Within HSE06 on r2SCAN+rVV10 geometries, polar o-Hf₀.₅Zr₀.₅O₂ with 6.25% of the cations replaced by Ca and 3.12% of the O sites left vacant as compensation (in-plane lattice fixed to the polar phase's (111) plane at 0% biaxial strain, most stable orientation of this phase, one Hf₁₅Zr₁₅Ca₂O₆₂ special quasirandom structure) (remark: not checked against measurements) is found to have an energy referenced to the polar Pca21 film of 0.0 meV per formula unit. polar o-ZrO₂ with 12.5% of the cations replaced by Y and 3.12% of the O sites left vacant as compensation (in-plane lattice fixed to the polar phase's (001) plane at +2% biaxial strain, most stable orientation of this phase, one Zr₂₈Y₄O₆₂ special quasirandom structure) was studied in HSE06 on r2SCAN+rVV10 geometries (remark: not checked against measurements; a more distorted form of the stress-free polar phase is lower), where its energy referenced to the polar Pca21 film equals -16.7 meV per formula unit. Within DFT (LDA), antipolar Pbca-ZrO₂ with 6.25% of the host cations replaced by tin (in-plane lattice fixed to the polar phase's (111) plane at +2% biaxial strain, most stable orientation of this phase, one Zr₃₀Sn₂O₆₄ special quasirandom structure) (remark: not checked against measurements) is found to have an energy referenced to the polar Pca21 film of 1.9 meV per formula unit. tetragonal (P42/nmc) Hf₀.₅Zr₀.₅O₂ doped with 12.5 at.% Ti (cation basis) (in-plane lattice fixed to the polar phase's (111) plane at +2% biaxial strain, most stable orientation of this phase, one Hf₁₄Zr₁₄Ti₄O₆₄ special quasirandom structure) was studied in r2SCAN+rVV10 (remark: this method missed its lab check; the tetragonal cell is distorted, and is tetragonal only on average), where its energy referenced to the polar Pca21 film equals 8.4 meV per formula unit. Within r2SCAN+rVV10, P42/nmc-phase HfO₂ whose cation sites are 12.5% Al and whose O sites are 3.12% vacant, the vacancies compensating the dopant (in-plane lattice fixed to the polar phase's (001) plane at -2% biaxial strain, most stable orientation of this phase, one Hf₂₈Al₄O₆₂ special quasirandom structure) (remark: this method missed its lab check; a more distorted form of the stress-free polar phase is lower; the tetragonal cell is distorted, and is tetragonal only on average) is found to have an energy referenced to the polar Pca21 film of -55.7 meV per formula unit. orthorhombic Hf₀.₅Zr₀.₅O₂ (space group Pbca, antipolar) (in-plane lattice fixed to the polar phase's (011) plane at -1% biaxial strain, most stable orientation of this phase, one Hf₁₆Zr₁₆O₆₄ special quasirandom structure) was studied in DFT-r2SCAN (remark: not checked against measurements), where its energy referenced to the polar Pca21 film equals -15.8 meV per formula unit. P42/nmc-phase ZrO₂ whose cation sites are 6.25% In and whose O sites are 1.56% vacant, the vacancies compensating the dopant (in-plane lattice fixed to the polar phase's (001) plane at 0% biaxial strain, most stable orientation of this phase, one Zr₃₀In₂O₆₃ special quasirandom structure) was studied in DFT-r2SCAN (remark: the same calculation in r2SCAN+rVV10 missed its lab check), where its energy referenced to the polar Pca21 film equals 22.1 meV per formula unit. polar orthorhombic (Pca21) ZrO2 (clamped to the polar phase's (011) plane at -2% biaxial strain, in its own lowest orientation) was studied in r2SCAN+rVV10 (remark: not checked against measurements), where its energy referenced to the polar Pca21 film equals 0.0 meV per formula unit. Within DFT-r2SCAN, Ti-doped polar orthorhombic HfO₂ (Pca2₁) with Ti on 6.25% of cation sites (in-plane lattice fixed to the polar phase's (001) plane at +2% biaxial strain, most stable orientation of this phase, one Hf₃₀Ti₂O₆₄ special quasirandom structure) (remark: not checked against measurements) is found to have an energy referenced to the polar Pca21 film of -13.0 meV per formula unit. Within DFT-PBEsol, polar o-HfO₂ with 6.25% of the cations replaced by Ca and 3.12% of the O sites left vacant as compensation (in-plane lattice fixed to the polar phase's (001) plane at -2% biaxial strain, most stable orientation of this phase, one Hf₃₀Ca₂O₆₂ special quasirandom structure) (remark: not checked against measurements) is found to have an energy referenced to the polar Pca21 film of -24.0 meV per formula unit. P42/nmc tetragonal Hf₀.₅Zr₀.₅O₂:N (3.12% of anion sites) with charge-compensating V_O (1.56% of O sites) (in-plane lattice fixed to the polar phase's (001) plane at 0% biaxial strain, most stable orientation of this phase, one Hf₁₆Zr₁₆O₆₁N₂ special quasirandom structure) was studied in HSE06 on r2SCAN+rVV10 geometries (remark: the same calculation in r2SCAN+rVV10 missed its lab check), where its energy referenced to the polar Pca21 film equals 37.4 meV per formula unit. Within DFT-r2SCAN, polar o-ZrO₂ with 6.25% of the cations replaced by Ga and 1.56% of the O sites left vacant as compensation (in-plane lattice fixed to the polar phase's (001) plane at -2% biaxial strain, most stable orientation of this phase, one Zr₃₀Ga₂O₆₃ special quasirandom structure) (remark: not checked against measurements) is found to have an energy referenced to the polar Pca21 film of -17.7 meV per formula unit. Within r2SCAN+rVV10, polar o-Hf₀.₅Zr₀.₅O₂ with 6.25% of the cations replaced by Er and 1.56% of the O sites left vacant as compensation (in-plane lattice fixed to the polar phase's (001) plane at +2% biaxial strain, most stable orientation of this phase, one Hf₁₅Zr₁₅Er₂O₆₃ special quasirandom structure) (remark: not checked against measurements) is found to have an energy referenced to the polar Pca21 film of -14.7 meV per formula unit. neodymium-doped ZrO₂, monoclinic P21/c polymorph, 6.25% cation-site substitution, 1.56% of O sites vacant as compensation (in-plane lattice fixed to the polar phase's (001) plane at 0% biaxial strain, most stable orientation of this phase, one Zr₃₀Nd₂O₆₃ special quasirandom structure) was studied in DFT (LDA) (remark: not checked against measurements), where its energy referenced to the polar Pca21 film equals -14.6 meV per formula unit. polar o-ZrO₂ with 6.25% of the cations replaced by Mg and 3.12% of the O sites left vacant as compensation (in-plane lattice fixed to the polar phase's (111) plane at 0% biaxial strain, most stable orientation of this phase, one Zr₃₀Mg₂O₆₂ special quasirandom structure) was studied in HSE06 on r2SCAN+rVV10 geometries (remark: not checked against measurements), where its energy referenced to the polar Pca21 film equals -1.2 meV per formula unit. Within DFT-r2SCAN, barium-doped HfO₂, monoclinic P21/c polymorph, 6.25% cation-site substitution, 3.12% of O sites vacant as compensation (in-plane lattice fixed to the polar phase's (111) plane at 0% biaxial strain, most stable orientation of this phase, one Hf₃₀Ba₂O₆₂ special quasirandom structure) (remark: not checked against measurements; the monoclinic phase is strongly distorted) is found to have an energy referenced to the polar Pca21 film of 5.2 meV per formula unit.